Calculated properties

DFT-PBEsol predicts that the ledge along [3-31] on the (110)-oriented surface of tungsten silicide (C11b structure, unreconstructed, one layer high, from the vicinal (5 4 -3) surface with terraces 10.2 Å wide, mean over the Si atoms with 9 neighbours within 3.13 Å) has an outward displacement from the bulk site (normal to the vicinal surface) of 0.15 Å and a mean change in its bond lengths from the bulk of 1.0 %.

DFT-r2SCAN predicts that the (0001) surface of Ti2AlC (P63/mmc) (MAX-phase structure, 27.4 Å slab, relaxed in the 1×1 cell, cut between atomic planes 2.28 Å apart, with Ti outermost on one side and Al on the other, on the side cut with Al outermost, for the Ti atom 2.22 Å below the outermost atom) (remark: r2SCAN probably overstates the clean faces' magnetism) has an outward displacement from the bulk site of 0.00 Å, a lateral displacement from the bulk site of 0.00 Å, a Bader charge of 1.40 e, a shortest Ti-C distance of 2.112 Å and an atomic magnetic moment of 0.00 μB.

DFT-PBEsol predicts that the ledge along [1-12] on the (110)-oriented surface of metallic rhodium (No. 225) (unreconstructed, one layer high, from the vicinal (11 9 -1) surface with terraces 10.9 Å wide, mean over the Rh atoms with 11 neighbours within 3.20 Å) has an outward displacement from the bulk site (normal to the vicinal surface) of 0.03 Å, a mean change in its bond lengths from the bulk of -0.5 % and a centre of its occupied d states (relative to the Fermi level) of -3.00 eV.

DFT-r2SCAN predicts that titanium monosilicide(010) (No. 62) (FeB-type structure, axes b < c < a, 18.2 Å slab, relaxed in the 1×1 cell, cut between atomic planes 1.82 Å apart, with Ti and Si outermost on both sides, for the Ti atom 0.27 Å below the outermost atom) has an outward displacement from the bulk site of -0.18 Å, a lateral displacement from the bulk site of 0.08 Å, a Bader charge of 1.20 e and a shortest Ti-Si distance of 2.498 Å.

DFT-PBEsol gives the [11-2]-oriented open step on the titanium-terminated (111) face of titanium mononitride (No. 225) (unreconstructed, one layer high, from the vicinal (7 11 9) surface with terraces 13.4 Å wide, lowest-energy edge termination in PBEsol at midway chemical potentials, whose least coordinated atom is Ti with 3 neighbours, with 1 more N atom per period than the crystal and its terraces would have, for the N atom with 5 neighbours within 2.53 Å) an outward displacement from the bulk site (normal to the vicinal surface) of 0.05 Å and a mean change in its bond lengths from the bulk of -2.2 %.

r2SCAN+rVV10 predicts that tin(IV) sulfide(10-10) (No. 164) (1T polytype, 15.9 Å slab, relaxed in the 1×1 cell, cut between atomic planes 1.06 Å apart, with S outermost on both sides, for the S atom 2.32 Å below the outermost atom) has an outward displacement from the bulk site of 0.07 Å, a lateral displacement from the bulk site of 0.12 Å, a Bader charge of -0.82 e and a shortest S-Sn distance of 2.557 Å.

DFT-r2SCAN gives vanadium monocarbide(110) (No. 225) (16.1 Å slab, relaxed in the 1×1 cell, cut between atomic planes 1.47 Å apart, with V and C outermost on both sides, for the outermost C atom) (remark: r2SCAN probably overstates the clean faces' magnetism; the slab has begun to turn into another phase) an outward displacement from the bulk site of 0.04 Å, a lateral displacement from the bulk site of 0.00 Å, a Bader charge of -1.36 e and a shortest C-V distance of 2.059 Å.

DFT-r2SCAN predicts that moly disilicide(0001) (No. 180) (C40 structure, 19.7 Å slab, relaxed in the 1×1 cell, cut between atomic planes 2.19 Å apart, with Mo and Si outermost on both sides, for the Mo atom 0.20 Å below the outermost atom) (remark: treated as a metal, though r2SCAN gives it a small gap) has an outward displacement from the bulk site of -0.17 Å, a lateral displacement from the bulk site of 0.00 Å, a Bader charge of 0.15 e and a shortest Mo-Si distance of 2.436 Å.